Calculated properties

| Crystal | Symmetry | Case | Theory | Average surface energy of the equilibrium crystal shape from slabs relaxed only with a machine-learning potential [J/m2] | A$_{hkl}$/A$_{total}$ of the dominant {hkl} form in the Wulff construction (MLIP-only slab relaxation) [%] | Equilibrium crystal shape (ECS) flatness with MLFF-only slab relaxation | Wulff shape elongation (slabs relaxed with an MLIP only) | Sphericity of the equilibrium crystal shape (MLIP-only slab relaxation) | Fraction of the equilibrium crystal shape covered by {001} facets, from slabs relaxed only with a machine-learned potential [%] |
|---|---|---|---|---|---|---|---|---|---|
| KTlO$_{2}$ | R$\bar{3}$m | face: (0 0 1) | PET-OMat, on slabs that it relaxed and DFT didn't | 0.28 | 100 | 1 | 1.08 | 0.80 | 0.0 |